{"formula": "AsP", "sg": "Pnma", "xc": "vdW-DF3-opt2", "average volume per atom [Å3/atom]": 22}